First-principles data

According to r²SCAN, ScHf2NbN4 in P2/m has a 46 component of the elastic stiffness tensor in Voigt notation of 46.2 GPa.
At the r²SCAN+rVV10 level, Cs2K2SI2 in I4/mmm shows a conduction-band effective mass of 0.40 m_e.
At the r²SCAN+rVV10 level, La4SnSbO in Cmcm shows a net spin magnetic moment including spin–orbit interaction of 1.87 μB per formula unit.
At the r²SCAN level, CsLi7(P2O7)2 in P-1 shows a conduction-band effective mass of 0.62 m_e.